DFT results

Compound & Case & Theory & Remark & Reaction energy (each species adsorbed separately) [eV] \\
\hline
reaction AlH(CH3)2* → Al(CH3)2* + H* on Al-terminated θ-CuAl2(001) precovered with 3.8 (Cp) per nm² & simulation cell of 1.83 nm² in the surface plane & RPBE//rev-vdW-DF2 & this method puts whole depositions too far uphill; the surface itself rearranges; an adsorbed state may be short-lived; the search may have missed a lower arrangement of the layer & 0.73 \\